DFT results

compound, space group, case, method, remark, result
GaZn2NO2 (100) surface, No. 36, d_slab = 14.4 Å, vdW-DF3-opt1, -, electron affinity 4.5 eV
Sn2Te2Se, R-3m, -, optB86b-vdW, -, density of states within about 0.2 eV of the Fermi level 0.473 states/eV per atom
MgSc5Se6, C2/m, -, DFT (r2SCAN), -, density of states within about 0.4 eV of the Fermi level 0.546 states/eV per atom
SnTi3H, No. 221, "neutral hydrogen vacancy (V_H), 35 atoms per supercell, pure elements as reference", BEEF-vdW, doubtful: it includes the strain energy of another functional's geometry, defect formation energy 0.7 eV
Co7Cr, No. 225, "neutral cobalt-on-chromium antisite defect (Co_Cr), 32-atom simulation cell", DFT (PBEsol), doubtful, density of states within about 0.4 eV of the Fermi level 1.304 states/eV per atom; spin polarisation near the Fermi level -40.26 %; net spin moment of the cell 34.27 μB; largest spin moment on one atom 1.736 μB
Sr2Ca2SbBiO (100) surface, No. 107, d_slab = 7.1 Å, DFT (r2SCAN), -, surface energy 1.0 J/m2
SrSiAs2O8 (100) surface, No. 12, d_slab = 11.8 Å, DFT (r2SCAN), -, work function 7.5 eV
In3Pd2Sc3, No. 189, -, DFT (PBEsol), -, density of states within about 0.2 eV of the Fermi level 0.605 states/eV per atom; shear modulus (Hill average) 43.74 GPa; Young's modulus (Hill average) 113.8 GPa; elastic constant C11 160.8 GPa; elastic constant C12 75.10 GPa; elastic constant C13 68.64 GPa